First-principles data

Crystal	Space group	System	experimental value	Theory	Computed band-gap energy [eV]
wurtzite zinc monosulfide	#186	-4.5% uniaxial strain parallel to [1-100]	unstrained ZnS (2H, P63mc): band gap 3.89 eV	WC	1.98
Ni5Al	Cmmm	-4.5% uniaxial strain along [001]	-	AM05	0.00